When a pair made of Si at the La position and a H interstitial defect in hexagonal La2O3 (charge +1, spin 1/2, about C1 symmetry, nucleus: La with 7 O at 2.32 to 2.86 Å, 3.79 Å from the atom with the most spin) is calculated with DD-PBE0 on HSE06 geometries (remark: hardly checked against measurements for such a metal; this charge is never the stable one; probably depends on the cell's size; the orbital term is left out, and may be large; the isotropic part lacks core polarization), the isotropic ¹³⁹La hyperfine coupling a is 83.9 MHz and the axial ¹³⁹La hyperfine coupling b (A∥ = a + 2b) is 4.93 MHz.
We ran DD-PBE0 on HSE06 geometries on La at the Zr position in zircon (ZrSiO4) (charge +1, spin 1, about C1 symmetry, nucleus: La with 8 O at 2.30 to 2.60 Å, part of the defect, 4.86 Å from the atom with the most spin) (remark: the defect's images may have set the spin's place; the isotropic part lacks core polarization) and found that its isotropic ¹³⁹La hyperfine coupling a is -2.53 MHz and its axial ¹³⁹La hyperfine coupling b (A∥ = a + 2b) is 8.59 MHz.
When La on Zr's site next to N on O's site in monoclinic ZrO2 (P21/c) (charge +3, spin 1/2, on the O site with 3 Zr at a mean 2.09 Å, about C1 symmetry, nucleus: La with 6 O at 2.21 to 2.43 Å and 1 N at 3.00 Å, part of the defect, 3.0 Å from the atom with the most spin) is calculated with HSE06 hybrid DFT (remark: the isotropic part lacks core polarization), the isotropic ¹³⁹La hyperfine coupling a is -3.49 MHz and the axial ¹³⁹La hyperfine coupling b (A∥ = a + 2b) is 0.42 MHz.
We ran PBEsol on HSE06 geometries on a pair made of La at the Hf position and La at the Hf position in monoclinic HfO2 (charge -1, spin 1/2, about C1 symmetry, nucleus: La with 7 O at 2.20 to 2.54 Å, part of the defect, 2.54 Å from the atom with the most spin) (remark: this charge is never the stable one; the isotropic part lacks core polarization) and found that its isotropic ¹³⁹La hyperfine coupling a is 20.2 MHz and its axial ¹³⁹La hyperfine coupling b (A∥ = a + 2b) is 17.8 MHz.